A Rh dopant on a Zn site in zincite (zinc oxide) (charge 0, spin 3/2, about C3v symmetry, nucleus: Zn with 4 O at 1.96 to 1.98 Å, 3.24 Å from the atom with the most spin, mean of 3 alike) was studied in DD-PBE0 on HSE06 geometries (remark: the isotropic part lacks core polarization), where its ⁶⁷Zn isotropic hyperfine interaction A_iso equals -0.99 MHz and its ⁶⁷Zn anisotropic hyperfine constant b (A∥ = a + 2b) equals -0.13 MHz.